Simulation summary

When the etch step *ReO3 + *F → ReO3F(g) (the Re is an adatom, and takes F from the terrace) on Re(0001) with a terrace F coverage of 1.0 nm⁻² (surface unit cell of 1.05 nm²) is calculated with r2SCAN+rVV10, the r(Re-F) at the TS, bond formed is 2.33 Å, the Re-F interatomic distance at the saddle point, shorter of two bonds the reaction breaks is 2.84 Å, the Re-F interatomic distance at the saddle point, longer of two bonds the reaction breaks is 3.41 Å and the lower bound on the barrier's imaginary frequency along the reaction coordinate at the transition state is 105 cm^-1.